First-principles data

According to LDA, MoCu₅ (R3̄c) has an electronic DOS in a window of about ±0.4 eV centered on the Fermi energy of 0.764 states/eV per atom.
According to PBEsol, Nb₆AsP₅ (Imm2) (uniaxial strain ∥ [010]: +2.4%, transverse dimensions constant) has an electronic DOS in a window of about ±0.4 eV centered on the Fermi energy of 0.272 states/eV per atom, a strain energy of 8.853 meV/atom and an axial stress under uniaxial loading (tensile positive) of 7.694 GPa.
According to r2SCAN, AuCu₅Sn₆ (P3̄m1) (uniaxial strain ∥ [0001]: +1.5%, transverse dimensions constant) has an electronic DOS in a window of about ±0.4 eV centered on the Fermi energy of 0.313 states/eV per atom, a strain energy of 1.830 meV/atom and an axial stress under uniaxial loading (tensile positive) of 2.273 GPa.
At the PBE level, NiSb₃ (Im3̄) shows an electronic DOS in a window of about ±0.4 eV centered on the Fermi energy of 0.511 states/eV per atom.
At the PBEsol level, Sr₂Fe₂O₅ (Ima2) (opposite spins on successive (100) layers) (remark: doubtful) shows an electronic DOS in a window of about ±0.4 eV centered on the Fermi energy of 0.375 states/eV per atom and a spin polarization ratio near the Fermi energy of 16.02 %.
At the rev-vdW-DF2 level, W₂GeSiO₈ (Pmmm) (under +6.75% shear between [001] and [100]) shows an electronic DOS in a window of about ±0.4 eV centered on the Fermi energy of 0.322 states/eV per atom, a strain energy of 19.40 meV/atom and a shearing stress (τ) of 9.049 GPa.
According to PBE, TiVW₂N₂ (C222₁) (biaxially strained by -1% in the (001) plane) has an electronic DOS in a window of about ±0.4 eV centered on the Fermi energy of 0.453 states/eV per atom, a strain energy of 3.885 meV/atom and a mean biaxial stress (tension positive) of -5.433 GPa.
According to PBEsol, Cu₂OS (P2₁/m) (cell parameters taken from Fe₂OS) has an electronic DOS in a window of about ±0.4 eV centered on the Fermi energy of 0.536 states/eV per atom.